1. Mg8O7(OH)2 (R-3m): r²SCAN+rVV10 ΔH_f -2.72 eV atom⁻¹
2. lithium niobite (LiNbO2) (P-6m2, #187): r2SCAN meta-GGA ΔH_f -2.56 eV atom⁻¹
3. Sr8NiSn (P-6m2): r2SCAN meta-GGA ΔH_f -0.10 eV atom⁻¹
4. Hf3Pt4Sb4 (I-42m, #121): r2SCAN meta-GGA ΔH_f -0.96 eV atom⁻¹
5. LiI7O18 (P3, #143): r²SCAN+rVV10 ΔH_f -0.39 eV atom⁻¹
6. H3SI (R3m, #160): r²SCAN+D4 ΔH_f -0.14 eV atom⁻¹
7. AgBi2O2Cl3 (P4/nmm, #129): r²SCAN+rVV10 ΔH_f -1.29 eV atom⁻¹
8. Rb3Fe4Cl12 (R-3, #148): r²SCAN+U+rVV10 ΔH_f -1.50 eV atom⁻¹
9. Ho4MgS7 (Cm, #8): HSE06 hybrid DFT ΔH_f -2.17 eV atom⁻¹
10. GdAu (Immm): r2SCAN meta-GGA ΔH_f -0.83 eV atom⁻¹
11. CaPt5 (P6/mmm, #191): r²SCAN+rVV10 ΔH_f -0.55 eV atom⁻¹
12. GdTaN2 (P6_3/mmc, #194): DFT (PBE) ΔH_f -1.36 eV atom⁻¹
13. Rb2CoI4 (P2_1/m, #11): r²SCAN+U ΔH_f -1.16 eV atom⁻¹
14. OsPS (P21/c): DFT (PBE) ΔH_f -0.53 eV atom⁻¹
15. chromium dioxide (CrO2) (C2/m, #12): r²SCANh ΔH_f -2.08 eV atom⁻¹; vs experiment: CrO2 (P42/mnm): formation enthalpy = -585 kJ/mol
16. LaYCoAlO6 (P-1, #2), no spin: r²SCAN+U ΔH_f -3.12 eV atom⁻¹